{"formula": "pristine monoclinic ZrO₂(1̄11)", "case": "F atom (bonded to Zr of the surface) of reacted hexafluorobutadiene (split into C4F4 (on O and Zr) and 2 × F (on Zr)), adsorbed at a surface density of 0.75 × 10¹⁴ per cm²", "xc": "PBEsol ΔSCF on r2SCAN+rVV10 geometries", "remark": "not checked against measurements; other products may be lower", "gas-phase-referenced F 1s CLS (C₄F₆, F bonded to C, F–C 1.31 Å) [eV]": -5.91}